DFT results

Crystal, Space group, Case, Method, Remark, Result, lab value
La2O3, "C2/m, No. 12", "O-site N (12-fold site), under -4.5% of biaxial strain in the (11-20) plane, 1 in 15", PBEsol, -, substitution energy 5.37 eV, -
Ta2W2CN3, "Cmm2, No. 35", "neutral antisite W on the Ta sublattice, 32-atom cell", WC, -, density of states within about 0.4 eV of the Fermi level 0.273 states/eV per atom, -
ordered GaSb0.8As0.2, "Cm, No. 8", -, PBEsol, -, lattice constant a 7.350 Å; lattice constant b 4.292 Å; lattice constant c 17.52 Å; density 5.524 g/cm³; mean distance to the nearest neighbour 2.584 Å; mean distance from Sb to its 4 nearest neighbours 2.631 Å, -
WAlN2, "P3m1, No. 156", "(11-20) surface plane, 7.4 Å film", AM05, -, work function 3.48 eV, -
Sn3PbS4, Pm-3m, -, vdW-DF2, -, longitudinal speed of sound in a polycrystal 3.960 km/s; transverse speed of sound in a polycrystal 2.279 km/s; elastic Debye temperature 245.2 K, -
ZrSSe, "P3m1, No. 156", -, rev-vdW-DF2, -, lattice constant a 3.711 Å; lattice constant c 6.003 Å; density 4.690 g/cm³; mean distance to the nearest neighbour 2.608 Å; mean spacing of the layers 6.003 Å, -
rhombohedral LiNbO3, "R3c, No. 161", -, GW (G₀W₀@PBE), -, calculated band gap 5.01 eV, optical gap = 3.7 eV (single crystal)
rock-salt ZrN, Fm-3m, "(001) surface, 4.6 Å film", PW91, -, work function 2.59 eV, ZrN (Fm-3m): work function = 3.9 eV
Mg3Sc, "Pm-3m, No. 221", "Mg-site Pb, 1 in 24", r2SCAN+SOC, doubtful: it includes the strain energy of another functional's geometry, substitution energy -1.09 eV, -
AlSb, "F-43m, No. 216", "Al-site Zn, 1 in 16", PET-OMat-S (machine-learned potential), -, substitution energy 0.37 eV, -
SrMg2FeH8, "P-3m1, No. 164", "Mg-site Bi, 1 in 6", PBE, doubtful, net spin moment of the cell 0.333 μB; largest spin moment on one atom 0.064 μB, -
ordered Ge0.5Si0.5O2, "C2221, No. 20", "(110) surface plane, 15.0 Å film", revTPSS, doubtful: it includes the strain energy of another functional's geometry, surface energy 0.93 J/m2, -
Pb2SSe, Pmn21, "(100) surface, 6.4 Å film", PBEsol, -, mean distance to the nearest neighbour 2.688 Å; distance between the film's outermost nuclei 4.171 Å; shortest distance between two atoms 2.513 Å, -
Au5CuSn6, "P-3m1, No. 164", "(10-10) surface plane, 7.5 Å film", PBEsol, -, work function 4.29 eV, -
ordered Sn0.25Si0.25Ge0.5, "R3m, No. 160", "neutral Sn vacancy, 28-atom cell", PBEsol, -, density of states within about 0.4 eV of the Fermi level 0.246 states/eV per atom, -
W3Mo2, I4/mmm, "(110) surface, 6.7 Å film", EAM (force field), -, surface energy 2.41 J/m2, -